DFT results

At the binary-encounter-Bethe (BEB) theory on Hartree-Fock orbitals with an ωB97M-V threshold level, gaseous Sc(OMe) (name: methoxoscandium) (remark: not checked against measurements; its ionization threshold is unsure; Hartree-Fock's electronic state may differ from DFT's) shows a peak total electron-impact ionization cross section of 9.50 Å² and an electron energy at the peak of the ionization cross section of 60 eV.
According to r2SCAN with semicore states, an O atom (bonded to 3 In and 1 Zn at 2.05 to 2.40 Å) in amorphous In-Ga-Zn-O (In:Ga:Zn = 3:1:2) (defect-free, melt-quenched sample 2) (remark: such values missed their lab check; a learned potential made the glass) has a quadrupole coupling C_Q of ¹⁷O of 4.19 MHz.
According to TASK, V_O defect in the interface region of SiO2 on GaN(1-100) (z = 0.7 Å into a-SiO2 (z = 0 at interface 2), bonding neighbors: 1 Ga, 1 Si) (remark: one site in one model; not converged with the cell's size; the same calculation in HSE06 missed its lab check) has an effective correlation energy U (charge +1) of -0.48 eV.
According to PBEsol, interstitial N in alpha-Al2O3 (R-3c) (charge -3) has a distance from N to Al (the 2 nearest Al) of 1.85 Å, a stretching force constant between N and Al (the 2 nearest Al) of 10.8 eV/Å², a distance from N to Al (the 3rd nearest Al) of 1.88 Å, a stretching force constant between N and Al (the 3rd nearest Al) of 8.7 eV/Å², a distance from N to Al (the 4th nearest Al) of 1.94 Å and a stretching force constant between N and Al (the 4th nearest Al) of 5.5 eV/Å².
At the rev-vdW-DF2 level, the band of the antisymmetric Hf-O stretch of O bonded to three Hf (mixed with the bend of OH bonded to two Hf; skeletal bend at Hf bonded to seven O; one mode per cell) at the reacting site after the step O-HfCl3* + H2O → O-HfCl2(OH)* + HCl (earlier: HfCl4 binds at O-H and loses Cl as HCl) on HfO2(-111) (monoclinic, hydroxylated, terminal OH 2.3/nm², bridging OH 2.3/nm²) (1.3 nm² surface cell) (remark: not checked against measurements; the product may have lower forms) shows an infrared intensity (per cell, field normal to the surface) of 77 km/mol.
At the r2SCAN+rVV10//rev-vdW-DF2 level, the dissociation of adsorbed CH2OH into adsorbed CH2 and OH on the Si-terminated NiSi2(111) surface (remark: not checked against measurements) shows a reaction energy (each species adsorbed separately) of -0.98 eV.
At the HSE06-D3(BJ)//r2SCAN+rVV10 level, the reaction HCOOH → CH2O2(CH3)* (in which the surface's Si-C bond parts, with what it took from the surface in brackets) on methyl-functionalized amorphous SiO2 (model of SiOCH) with 2.8 Si-CH3/nm² and 1.4 OH/nm² (surface cell area 1.45 nm²) (remark: not checked against measurements; one patch of a glass that a learned potential made; the slab may have a lower form) shows a reaction energy (from the separated reactants to the adsorbed products) of -1.15 eV.
According to r²SCAN, the complex formed by a substitutional Ag dopant and a vacancy (AgW–VW) in W (lowest-energy structure on the migration pathway) (remark: the same calculation in PBEsol missed its lab check) has a relaxation volume of -5.0 Å³.
At the r²SCAN level, a substitutional Cu dopant (CuRu) in Ru (remark: the same calculation in PBEsol missed its lab check) shows a relaxation volume of -1.3 Å³, a slope of the formation energy with tensile biaxial strain in the (001) plane of 49 meV/% and a slope of the formation energy with tensile strain under uniaxial stress along [100] of 18 meV/%.
At the r²SCAN level, an O atom (bonded to 4 In; 3.23 Å from the defect) at interstitial H (charge -1; as a hydroxyl; nearest metals Zn at 2.6 Å, In at 2.7 Å, In at 2.8 Å, Zn at 2.9 Å and In at 3.1 Å) in amorphous InZnO_x (In/Zn = 2/1) (remark: such values missed their lab check; a learned potential made the glass; it may ionize in a larger cell; metals trap two of the electrons, and in HSE06 such forms are almost never as stable as charge +1) shows a quadrupole coupling C_Q of ¹⁷O of -1.19 MHz and a field-gradient asymmetry η of 0.70.
At the r2SCAN+rVV10 level, SiMe3(OMe) adsorbed on Mo(110), with half a layer of O in threefold hollows (2×1) (not dissociated, surface concentration 0.89E14 cm-2) (remark: not checked against measurements; at best metastable, as a reacted form is lower in r2SCAN+rVV10) shows an adsorption energy (negative if bound) of -0.95 eV.
At the ωB97M-V//ωB97X-D3(BJ) level, gaseous Ni(acac)2 (name: bis(acetylacetonato)nickel) (remark: not checked against measurements) shows an anion vertical detachment energy of 1.37 eV.